DFT results

Compound	Symmetry	Method	Result
AlTi2VO6	P1, triclinic	r2SCAN+U	elastic constant (C45) -5.3 GPa; elastic constant (C46) -9.9 GPa; elastic constant (C56) 8.0 GPa
MgScGaS4	Pnma, orthorhombic	DFT (r2SCAN)	elastic constant (C44) 32.0 GPa; elastic constant (C55) 31.4 GPa; elastic constant (C66) 27.7 GPa